DFT results

- RbC3 [P-3m1, #164]: DFT-r2SCAN magnetic moment per atom 0.0 μB/atom